With harmonic transition-state theory on RPBE//rev-vdW-DF2, we obtain for the reaction MoHCp2* → MoH(Cp)* + (Cp)* on Si-terminated Mo3Si(110) a log10(k_1/s⁻¹), forward step, T = 200 °C of 9.2, a log10(k_1/s⁻¹), forward step, T = 300 °C of 9.7, a log10(k_1/s⁻¹), forward step, T = 400 °C of 10.1 and a base-10 logarithm of the per-site reverse rate constant in s⁻¹ at 300 °C and unit coverages of -2.4.
Calculations on a lutetium-on-aluminum antisite defect (Lu_Al) in Al2Lu (Fd-3m) with RPBE + dilute-defect thermodynamics with r2SCAN vibrations (remark: not checked against measurements) yield a log10 of the equilibrium defect site fraction (per lattice site) at 400 °C, on-stoichiometry of -9.8, a log10 of the equilibrium defect concentration per lattice site at 400 °C with 0.2 at.% excess Al of -16.9 and a log10 of the equilibrium defect concentration per lattice site at 400 °C with 0.2 at.% excess Lu of -2.7.